K3Rb3H4F2 in C2, #5 by r²SCAN -> electron effective mass 0.65 m_0
AlTe in C2/m, #12 by PBEsol+D3(BJ) -> electron effective mass 0.29 m_0
Zr3GeO8 in I-42m, #121 by r²SCAN -> electron effective mass 1.32 m_0
BaSr2CaS4 in Cmmm, -3% biaxial strain in the (001) plane by HSE (remark: doubtful) -> electron effective mass 0.41 m_0
HgMg4Se2Te3 in R3m, #160, uniaxially strained by +1.6% along [11-20] by HSE -> electron effective mass 0.15 m_0
Y2InGa2N5 in I4mm by r²SCAN+rVV10 -> electron effective mass 0.29 m_0
tetragonal CaTiO3 in I4/mcm, #140 by HSE (remark: doubtful) -> electron effective mass 0.77 m_0
InGa4N5 in Cm, #8 by r²SCAN -> electron effective mass 0.14 m_0
C6H14Se5 in C2, #5, under 3 GPa by r²SCAN+D3(BJ) -> electron effective mass 0.87 m_0
CdZn4S2Se3 in R3m, #160, -1.2% (0001) biaxial strain by optPBE-vdW -> electron effective mass 0.11 m_0
InGa5Al2P2As6 in Fmm2, #42 by r²SCAN -> electron effective mass 0.10 m_0
CTe2 in P42/mnm, #136 by TM -> electron effective mass 0.65 m_0
AgScS2 in P3m1, #156 by GGA-PBEsol -> electron effective mass 0.82 m_0
PdSnSe3 in C2/m, #12 by r²SCAN+rVV10 -> electron effective mass 0.31 m_0
C8H18N2Te4 in C2/m, -0.75% biaxial strain in the (100) plane by r²SCAN+D3(BJ) -> electron effective mass 1.34 m_0
InSiO3 in P-31m, on the lattice of InGeO3 by LAK -> electron effective mass 0.29 m_0
MgCd3SeTe3 in P3m1, #156 by GGA-PBEsol -> electron effective mass 0.09 m_0
BaSrLaTaO6 in Cm by HSE -> electron effective mass 0.80 m_0
PbCdZnSe3 in P3m1, #156 by AM05 -> electron effective mass 0.58 m_0
C12H14N4O6Hg in P-1, #2, constrained to the C12H14N4O6Zn lattice by r²SCAN+D3(BJ) -> electron effective mass 1.78 m_0
Cd4ZnSe5 in I-4, #82 by r²SCAN -> electron effective mass 0.10 m_0
zincblende BeS in F-43m, #216, -1.5% (111) biaxial strain by optPBE-vdW -> electron effective mass 0.38 m_0
Mg3N2 in P-3m1, +3% biaxial strain in the (11-20) plane by GGA-PBEsol -> electron effective mass 0.15 m_0
Al4As3Sb in I-42m by r²SCAN -> electron effective mass 0.23 m_0
CsSnF3 in R3c, #161, constrained to the CsPbF3 lattice by DFT-LDA -> electron effective mass 0.91 m_0
InY2Al4N7 in R3m, #160 by r²SCAN -> electron effective mass 0.29 m_0
LiZn2ScO4 in I-42m, #121 by OFR2 -> electron effective mass 0.39 m_0
thortveitite-type In2Ge2O7, shear strain of +1.5% between the [001] and [010] directions by r²SCAN -> electron effective mass 0.26 m_0
Mg3CrO6 in R3, #146 by MS2 (remark: doubtful) -> electron effective mass 2.91 m_0
CsCuF6 in R-3 by HSE (remark: doubtful) -> electron effective mass 3.52 m_0
scheelite-type CaMoO4 in I41/a, #88, +0.8% (100) biaxial strain by r²SCAN -> electron effective mass 2.68 m_0
Ca3BeN2O in P4/mmm, #123 by r²SCAN -> electron effective mass 0.38 m_0